Q: What does HSE12s give for Fe3 Mn2 Ni1 Pt6 in C2/m (remark: not the ground state)?
A: The net magnetic moment is 1.9 μB/atom.

Task: estimate the r2SCAN result for the (101) facet of lanthanum orthotantalate in I41/a (9.7 Å thick film).
Answer: calculated smallest direct gap 4.725 eV